Computed values

| compound | space group | case | functional | remark | result |
|---|---|---|---|---|---|
| Ir(111) with one fcc-bound O atom per four top-layer Ir atoms (2×2 periodicity) | - | Br atom (bonded to Ti, and to Ir of the surface; one of 3 alike) of intact adsorbed TiBr4, surface coverage 0.98 nm⁻² | PBEsol ΔSCF on r2SCAN+rVV10 geometries | not checked against measurements; at best metastable, as a reacted form is lower; a bond of the surface opens | Br 3d5/2 binding energy shift relative to Br bonded to Ti in gas-phase TiBr$_4$ (work function of the adsorbate-free surface added) -1.71 eV |
| reaction Ru(CO)2* → Ru(CO)* + CO* on Ru/Si-terminated CsCl-type RuSi(110) precovered with 8.2 SiCl per nm² | - | surface cell area 0.97 nm² | r2SCAN+rVV10//rev-vdW-DF2 | this method puts whole depositions too far uphill; the surface itself rearranges; the layer rearranges into a higher form than its reference, and a lower one may exist; the layer rearranges into a lower form than its reference; the layer has a lower arrangement that the search missed; the search may have missed a lower arrangement of the layer; the layer is metastable | ΔE$_{rxn}$ (species adsorbed separately) -3.08 eV |
| one adsorbed S atom on an Rh(111) substrate | - | - | r2SCAN+rVV10 | this method missed its lab check on barriers; the slab's magnetism may be an artefact | adatom migration barrier for hopping in the most favorable direction 0.502 eV |
| shorted capacitor of polar (Pca21) Hf0.5Zr0.5O2 (001) on Ti-ended TiN(111) and under RuAl(110) | - | 8 cation planes thick, ordered alloy, rock-salt TiN and CsCl-type RuAl strained to fit the film, abrupt single-domain model, polarization counted from cubic fluorite | LDA on r2SCAN+rVV10 geometries | not checked against measurements; such voltages were far off in lab checks, mostly with the wrong sign | V$_{built}$-in (top-electrode minus bottom-electrode electron barrier, zero electric displacement) 0.88 V |
| InGaZnO$_4$ (IGZO) | P2/m, monoclinic | nitrogen–vacancy complex (NO–VIn), Ga and Zn ordered in rows, charge +1, C1 symmetry, local vibrational mode: the highest of 3 found about its light atoms | DFT (r2SCAN) | the defect has a further local mode, which wasn't calculated | fraction of the mode's kinetic energy localized on the defect's N atom 0.62; squared amplitude of the normalised mass-weighted eigenvector on one O atom at a distance of 1.38 Å from the defect N 0.23; squared amplitude of the normalised mass-weighted eigenvector on one O atom at a distance of 1.39 Å from the defect N 0.15 |
| bare (111) face of Cu | - | one impact of a neutral 50 eV Ar atom, polar angle of incidence 75°, impact parameters of 1.76 Å and 1.16 Å with respect to two first-layer Cu atoms, surface temperature 0 K | r2SCAN molecular dynamics | one trajectory, not a mean | end-of-run kinetic energy of the non-escaping atoms at t = 208 fs 0.60 eV; potential energy change at the end of the simulation (208 fs) 0.61 eV; cumulative energy removed by heat-bath damping at the end of the run (t = 208 fs) 0.43 eV |
| otherwise H-terminated Ge(110) | - | band of the antisymmetric deformation of SiH3 bonded to Ge (2 modes per cell) at the reacting site before the step SiH3* → SiH* + H2(g) (at two bonded surface atoms (Ge-SiH3 and Ge-H)), cell area 1.4 nm² | r2SCAN+rVV10 | not checked against measurements | IR intensity per cell with the field normal to the surface 3.9 km/mol |
| α-Al2O3 | R-3c | F on O's site next to F on O's site, charge -1, spin 1/2, about C1 symmetry, nucleus: O with 3 Al at 1.82 to 1.89 Å, 2.45 Å from the atom with the most spin | hybrid DFT (HSE06) | this charge is never the stable one | ¹⁷O isotropic hyperfine coupling constant -77.6 MHz; ¹⁷O anisotropic HFCC A$_{aniso}$ (A∥ = A$_{iso}$ + 2A_aniso) -6.15 MHz; quadrupolar coupling constant χ of oxygen-17 3.10 MHz; nuclear quadrupole coupling asymmetry η 0.25; spin-up minus spin-down electron count in the atom's Voronoi cell 0.048 electrons; atomic s spin population ρ$_s$ (PAW sphere) 0.008 electrons |
| monoclinic P21/c HfO$_2$ co-doped with Ba (6.25%) and Nb (12.5%) on the cation sublattice | - | fully relaxed, single Hf$_{26}$Nb$_4$Ba$_2$O$_{64}$ SQS | HSE06 on r2SCAN+rVV10 geometries | not checked against measurements | calculated band gap (counting any defect levels) 4.05 eV |
| polar o-phase (Pca21) Hf$_{0.5}$Zr$_{0.5}$O$_2$ (101) film with 8 layers of metal ions and vacuum on both sides | - | c-axis polarization, Hf and Zr occupying alternate planes, 1×2 lateral cell, adsorbed OH⁻ on the positive face and H⁺ on the negative face, each at a coverage of 3 per 74 Å² | one-shot HSE06 on r2SCAN+rVV10 orbitals and geometries | not checked against measurements; includes the effect of the field from its faces' net charge; the bare film is only metastable | ΔE$_{rxn}$ per pair of charges added to the faces (clean-slab reference, H$_2$O consumed, exothermic if negative) -2.061 eV |
| PbZrO3 | Pbam | Br on O's site, on the 4f site with 2 Zr neighbours at a mean 2.05 Å, with the pure elements as reservoirs | rev-vdW-DF2 with HSE06 band edges | a lower state may be missing; not converged with the cell's size; not checked against measurements | formation energy with the Fermi level at midgap 3.44 eV; most stable charge state with the Fermi level at midgap 1 e |
| hydroxylated m-HfO$_2$($\bar{1}$11) with terminal and bridging OH coverages of 2.3 and 2.3 nm⁻² | - | C atom (in C12H30N4W; bonded to N and 3 C; C-N 1.51 Å, C-C 1.53 to 1.54 Å) of reacted W(NtBu)2(NMe2)2 (turned into C12H31N4OW (with OH from the slab, on Hf and O)), surface coverage 0.57 nm⁻² | r2SCAN ΔSCF on r2SCAN+rVV10 geometries | not checked against measurements; other products may be lower | core-level C 1s binding-energy shift (relative to C bonded to N and 3 C in gaseous W(NtBu)2(NMe2)2) -0.43 eV; initial-state part of the C 1s shift (relative to C bonded to N and 3 C in gaseous W(NtBu)2(NMe2)2) 0.58 eV; final-state (screening) part of the C 1s shift (relative to C bonded to N and 3 C in gaseous W(NtBu)2(NMe2)2) -1.01 eV |
| wurtzite gallium nitride | - | magnesium–manganese complex (MgGa–MnGa), ground-state structure at each charge state q | DD-r2SCAN | not checked against measurements | lowest principal value of the elastic dipole tensor for q = +1, E$_F$ = E$_{VBM}$ (positive = expansive) -1.0 eV; median eigenvalue of P$_{ij}$ for q = +1 and E$_F$ = E$_v$ (positive = lattice expansion) 3.5 eV; largest principal value of the elastic dipole tensor in charge state +1 with the Fermi level at the VBM (positive for lattice expansion) 3.7 eV |
| amorphous indium zinc oxide with an atomic In:Zn ratio of 2:1 | - | O atom (bonded to 4 In at 2.08 to 2.23 Å), pristine, quenched model 4 | HSE06 on r2SCAN geometries | such values missed their lab check; a learned potential made the glass | ¹⁷O quadrupolar coupling constant C_Q 1.66 MHz |
| Hf (hafnium) | P6$_3$/mmc, hexagonal | stretched along [10$\bar{1}$0], otherwise unconstrained | DFT (PBEsol) | past the first instability in r2SCAN | true tensile stress at 22.5% strain 12.8 GPa; true tensile stress at 25% strain 12.6 GPa; true tensile stress at 27.5% strain 12.0 GPa |
| parallel CdI$_2$-type ZnBr$_2$-on-ZrSe$_2$ bilayer, AbC AbC stacked | - | sites labeled bottom to top, uppercase for anions and lowercase for cations, strained to the same lattice parameter | optB86b-vdW | not checked against measurements | valence band edge referenced to the upper vacuum level -5.567 eV; CBM energy referenced to the top-surface vacuum level -5.207 eV |
| amorphous Ta$_2$O$_5$ surface with OH at an areal density of 4.7 nm⁻² | - | Si atom (in Cl3Si; bonded to 3 Cl, and to O of the surface) of reacted SiCl4 (split into Cl3Si (on O) and Cl (with no bond to the surface)), surface coverage 0.79 nm⁻² | HSE06 ΔSCF on r2SCAN+rVV10 geometries | its lab check passed, but had no case like this; one small patch, and a learned potential made the glass; the surface is metastable, as it has a lower form; other products may be lower | Si 2p3/2 core ionization energy (relative to the vacuum level of the surface with no adsorbate, calibrated using one experimental peak) 107.64 eV |
| amorphous gallium zinc oxide with an atomic Ga:Zn ratio of 1:5 | - | Zn atom (bonded to 4 O; 2.31 Å from the defect) at an O vacancy holding two H (charge +2; as one H on metal and a hydroxyl; the missing O was bonded to 4 Zn; nearest metals Zn at 1.9 Å, Zn at 2.0 Å, Zn at 2.4 Å, Zn at 2.7 Å and Zn at 3.5 Å) | DFT (r2SCAN) | not checked against measurements; a learned potential made the glass; without the cell's charged background, about 0.2 eV higher per unit of positive charge; with the core hole its sign may differ | ΔE$_B$(Zn 1s, initial state) with respect to the pristine-film Zn average -0.33 eV; initial-state contribution to the Zn 1s binding energy shift, referenced to the same atom with no defect present 0.21 eV |
| tungsten vacancy close to the a-HfO$_2$/ML-WSe$_2$ interface | - | 3.2 Å into the monolayer WSe2 from interface 1, at a site bonded to 6 Se, Fermi level at the VBM of monolayer WSe2, against bcc W | HISS | one site in one model; the carrier is trapped on other atoms nearby; the defect moves or rebonds away from this site; a hybrid's energy for a metal is a doubtful reference; not checked against measurements | defect formation energy in charge state +1 4.78 eV; defect formation energy in charge state 0 5.57 eV |
| amorphous indium gallium oxide with an atomic In:Ga ratio of 1:2 | - | In atom (with a share of the trapped electrons; neighbours O at 2.09, 2.15, 2.16 and 2.45 Å; nearest metal Ga at 2.54 Å; 2.69 Å from the defect) at an O vacancy holding one H (charge -1; as H on metal; the missing O was bonded to 3 In and 1 Ga; nearest metals Ga at 1.8 Å, In at 2.2 Å, In at 2.4 Å, In at 2.7 Å and Ga at 2.8 Å) | LAK ΔSCF on r2SCAN geometries | not checked against measurements; a learned potential made the glass; metals trap two of the electrons, and in HSE06 such forms are almost never as stable as charge +1; includes a lasting rearrangement of the glass; without the cell's charged background, about 0.2 eV higher per unit of positive charge | In 3d XPS binding energy shift vs. the mean over In atoms in the defect-free film -0.72 eV |
| an extra Ge atom in amorphous Ta2N | - | relaxed from the largest voids, mean over sites | RPBE on r2SCAN geometries | not checked against measurements; a learned potential made the glass; the glass settled further at some sites | solution energy relative to bulk Ge -0.17 eV |
| aqueous-phase oxidation by peroxyacetic acid of the Si-Si bond in silicon modeled as a Si(OH)$_3$-Si(SiH$_3$)$_3$ cluster | - | multistep oxidation in 1 M etchant with 3 extra explicit solvent waters | r2SCAN-D4/SMD//B3LYP-D4 | this method missed its lab check; in ωB97M-V/SMD it lies below a neighboring minimum, so is no barrier from that side | relative Gibbs energy of TS2 (hydrogen transfer, 25 °C, separated reactants as zero) 36.8 kJ mol⁻¹ |
| HfCl4···(CH3)2NNH2 reactant complex on the gas-phase protonolysis pathway to Hf(CH3N(CH3)NH)Cl3 + HCl | - | singlet | r2SCAN-D4//ωB97X-D3(BJ) | not checked against measurements | 298 K enthalpy referenced to the isolated reactants -101.6 kJ mol⁻¹ |
| ordered AlSb$_{0.75}$As$_{0.25}$ | P$\bar{4}$3m, cubic | tellurium incorporated on the arsenic sublattice (TeAs), ordered alloy, chemical potentials referenced to the elemental phases | r2SCAN+rVV10 with HSE06 band edges | not checked against measurements | formation energy with the Fermi level at midgap 0.27 eV; most stable charge state with the Fermi level at midgap 1 e |